HSE06 hybrid DFT predicts that tetragonal MgGa3 [I4/mmm, no. 139] has an electronic density of states near the Fermi level (within about 0.2 eV) of 0.319 states/eV per atom and an average band velocity magnitude at E_F of 14.23 10⁵ m/s.
optB86b-vdW predicts that CaAlInO4 [P21/m] has a mean atomic volume of 12.3 Å³/atom.
r2SCAN meta-GGA gives monoclinic MgGa2S2Te2 [C2, no. 5] a ρ of 4.201 g cm⁻³, an average distance from each atom to its closest neighbor of 2.419 Å, a lattice parameter along the a axis of 8.189 Å, a unit-cell edge length b of 10.83 Å, a c of 5.792 Å and a cell angle beta (conventional cell) of 132.0 degrees.
PET-MAD-S 1.6 (machine-learned potential) gives tetragonal ZrTa2CN2 [I4mm, no. 107] a C44 of 94.48 GPa, a Hill-averaged Poisson ratio of 0.276, a speed of sound (longitudinal, polycrystalline) of 5.892 km s⁻¹, a shear sound speed (polycrystalline) of 3.279 km s⁻¹ and a θ_D from the mean sound velocity of 482.8 K.
MACE-MPA-0 (machine-learned potential) gives monoclinic AlGa3SiO8 [Cm, no. 8] a Voigt–Reuss–Hill shear modulus of 88.08 GPa, a VRH Young's modulus of 224.7 GPa, a frequency of the highest optical mode at Γ in the computed cell of 821.8 cm-1, an energy of mixing ΔE_mix (reference states: Al4SiO8 and Ga4SiO8, both in space group C2/m) of -1.290 meV/atom, a Hill-averaged Poisson ratio of 0.275 and a speed of sound (longitudinal, polycrystalline) of 7.724 km s⁻¹.
r2SCAN meta-GGA predicts that tetragonal CrLi8 [I4/mmm, no. 139] (fixed CrAu8 cell) has an electronic density of states near the Fermi level (within about 0.2 eV) of 0.296 states/eV per atom, a near-E_F spin polarization of -23.99 % and a highest spin moment of any atom of 4.405 μ_B.
DFT (PBEsol) gives orthorhombic In3PAs2 [Pmm2, no. 25] a mean atomic volume of 27.2 Å³/atom.
r2SCAN meta-GGA gives cubic NaAg3TiSe4 [P-43m, no. 215] a harmonic mean of the directional hole effective masses of 0.624 mₑ.